crystal, system, theory, Bader charge of Ru (ground state) [e], "Bader charge of Ru (with the core hole, counting its charge) [e]"
Ru(0001)-(2×2) with 0.25 ML of O in hcp sites, "surface Ru atom (bonded to H and 9 Ru, and to C of the adsorbate; 1.2 Å below the adsorbate-free surface's top heavy atom) beside intact adsorbed RuCp2, at a coverage of 0.99/nm²", r2SCAN on r2SCAN+rVV10 geometries, 0.05, -0.24